* Fe4Ti2O9 in #9: r2SCAN+U formation energy -2.27 eV per atom